Calculated properties

1. tungsten nickel phosphide WNi4P16 (C2/c, No. 15), wavelength: 633, thickness: 10: r2SCAN minimum plasma frequency over polarization directions 1.35 eV, second-highest principal plasma energy divided by the highest 0.96, reflectivity at 633 nm 47 %, plasmonic quality factor −ε_1/ε_2 at 633 nm 0.00, lightness L* 75, redness (a*) -1
2. strontium bismuth telluride Sr4Bi3Te (Pm-3m, No. 221): r2SCAN minimum plasma frequency over polarization directions 2.64 eV, total solar absorptance of a smooth, flat surface 64 %, plasmonic quality factor −ε_1/ε_2 at 633 nm 0.00, reflectivity at 633 nm 9 %, daylight transmission through a film of thickness 10 nm 81 %
3. cesium silver chloride CsAgCl3 (I4/mmm, No. 139): r2SCAN+rVV10 minimum plasma frequency over polarization directions 1.70 eV, total solar absorptance of a smooth, flat surface 60 %, plasmonic quality factor −ε_1/ε_2 at 633 nm 0.44, reflectivity at 633 nm 30 %, ΔR between polarizations at 633 nm 13 points
4. YScCo4Ge2Si2 (P4/mmm, No. 123): r2SCAN minimum plasma frequency over polarization directions 3.24 eV, second-highest principal plasma energy divided by the highest 0.71
5. intermetallic ZnAl3 (Pm-3m, No. 221), wavelength: 200, thickness: 10: r2SCAN minimum plasma frequency over polarization directions 11.86 eV, reflectivity at 200 nm 91 %, plasmonic quality factor −ε_1/ε_2 at 200 nm 7.41, lightness L* 94, redness (a*) -1, b* value -2
6. Na3PoTe2 (Cmcm): r2SCAN+rVV10 minimum plasma frequency over polarization directions 1.08 eV, total solar absorptance of a smooth, flat surface 58 %, plasmonic quality factor −ε_1/ε_2 at 633 nm 8.19, reflectivity at 633 nm 39 %, T_vis (daylight, 10 nm thick film) 95 %, ΔR between polarizations at 633 nm 87 points
7. ditantalum nitride (P-31m, No. 162), wavelength: 633, thickness: 10: PBEsol minimum plasma frequency over polarization directions 3.36 eV, reflectivity at 633 nm 54 %, plasmonic quality factor −ε_1/ε_2 at 633 nm 0.00, lightness L* 78, redness (a*) 0.00, b* value 3
8. InSbTe2 (I41/amd): r2SCAN minimum plasma frequency over polarization directions 2.55 eV